Calculated properties

According to HSE06, CaTlCl$_3$ in Cmcm, orthorhombic has a calculated E$_{gap}$ of 5.0 eV.